Simulation summary

According to BEEF-vdW, NiIr (Pmmn) (remark: without LO-TO splitting) has an ω_max(Γ) of 245 cm^-1. At the hybrid DFT (HSE06) level, GaB2P3 (P3m1) (+1.6% biaxial strain parallel to (0001), zero out-of-plane strain) shows a calculated electronic band gap of 1.0 eV.